DFT results

[vdW-DF3-opt1] NiBi₂ (space group Pa-3, cubic), (110) surface, d_slab = 6.9 Å: E_vac − E_F = 4.3 eV
[HISS] Ti2Co3Ge (space group P63/mmc), (10-10) surface, 8.3 Å film: E_vac − E_F = 4.0 eV
[DFT (PBEsol)] B1 AgF, (001) surface, d_slab = 12.2 Å: E_vac − E_F = 5.5 eV
[r2SCAN meta-GGA] monoclinic Pt₃Si, (110) surface, d_slab = 13.6 Å: E_vac − E_F = 5.4 eV
[r2SCAN meta-GGA] BaIrRhP₂ (space group I-4m2, tetragonal), (100) surface, d_slab = 5.9 Å (remark: doubtful: the cells may differ in a second way, such as a distortion that only some of them made, so their differences needn't come from the stated change): E_vac − E_F = 4.0 eV
[DFT (PBEsol)] Mg₂Zn₃Ga₄ (space group Fmmm, orthorhombic), (110) surface, d_slab = 4.4 Å (remark: doubtful: the cells may differ in a second way, such as a distortion that only some of them made, so their differences needn't come from the stated change): E_vac − E_F = 4.1 eV
[r2SCAN-L] In₄SbSe₃ (space group I4/mmm, tetragonal), (100) surface, d_slab = 11.8 Å: E_vac − E_F = 4.2 eV
[DFT (PBEsol)] TiPdZnAl (space group F-43m), (110) surface, 8.7 Å film (remark: doubtful): E_vac − E_F = 4.6 eV
[HISS] HfNi₂As₂ (space group P-3m1, trigonal), (11-20) surface, d_slab = 5.9 Å: E_vac − E_F = 4.8 eV
[HSE06 hybrid DFT] Y₅Bi₄Te (space group I4/m, tetragonal), (110) surface, d_slab = 13.9 Å: E_vac − E_F = 3.5 eV
[DFT (PBEsol)] Rh₄Ni₃Ge (space group I4/mmm, tetragonal), (100) surface, d_slab = 9.5 Å: E_vac − E_F = 5.1 eV
[DFT (PBEsol)] MnCo₃Al₄ (space group P4/mmm, tetragonal), (110) surface, d_slab = 8.0 Å: E_vac − E_F = 4.9 eV
[r2SCAN meta-GGA] EuPd₃, thin (111)-oriented layer, thickness ≈ 7 Å, Sc substituted for the outermost Eu: E_vac − E_F = 4.6 eV
[HSE06 hybrid DFT] Ni3Sn2Sb2 (space group Cm), (010) surface, 8.1 Å film: E_vac − E_F = 4.6 eV
[r2SCAN meta-GGA] SrMgAg, thin (100)-oriented layer, film thickness ~9 Å, plane indexed on the ordered lattice, Hg replacing the outermost Ag atoms: E_vac − E_F = 3.0 eV
[HSE06+D3(BJ)] HfTaSe (space group P4/nmm), sheet, 3 layers: E_vac − E_F = 4.0 eV
[HSE06 hybrid DFT] TiPd, thin (100)-oriented layer, thickness ≈ 11 Å, Pt substituted for the outermost Pd: E_vac − E_F = 4.1 eV
[HSE06 hybrid DFT] TiRhPtAu (space group I-4m2, tetragonal), (100) surface, d_slab = 7.9 Å: E_vac − E_F = 4.6 eV
[HSE06 hybrid DFT] Ag3Cu (space group P4/nmm), (101) surface, 8.4 Å film: E_vac − E_F = 4.1 eV
[DFT-LDA] CaTlTeI (space group R3m, rhombohedral), freestanding sheet, N = 3 layers (remark: doubtful): E_vac − E_F = 5.9 eV
[r2SCAN meta-GGA] Pd₂Te₃ (space group R-3m, rhombohedral), (11-20) surface, d_slab = 6.0 Å: E_vac − E_F = 4.8 eV
[GAM] LaIrGe2 (space group Cmcm), (001) surface, 8.7 Å film: E_vac − E_F = 3.8 eV
[r2SCAN meta-GGA] MgZrPd2 (space group P4/mmm), (110) surface, 6.8 Å film: E_vac − E_F = 4.0 eV
[rev-vdW-DF2] LaAlSi₂ (space group P-3m1, trigonal), (11-20) surface, d_slab = 4.2 Å: E_vac − E_F = 4.0 eV